DFT results

Formula & Space group & System & Theory & Result \\
\hline
SnNb2O6 & C2/c & - & the study of doping limits (r²SCAN, against HSE06's band edges) & n-type pinning energy below the CBM 0.32 eV \\
Zr4BN3 & Cmcm, #63 & - & r²SCAN+rVV10 & rigidity modulus 151 GPa; elastic modulus (E) 374 GPa \\
Ga2SiS & I-42d & (101) surface & r2SCAN & surface energy per unit area 0.83 J/m² \\
BaPdGe2 & Pmmn, #59 & - & r2SCAN & net spin moment 0.00 μB per atom \\